1. GaN6Sc5 [P-6m2]: DFT (r2SCAN) hole conductivity effective mass (directional harmonic mean) 0.332 m_0
2. HS [P41212]: r2SCAN+D3(BJ) (remark: doubtful) hole conductivity effective mass (directional harmonic mean) 3.720 m_0, Poisson's ratio νH in the Hill approximation 0.302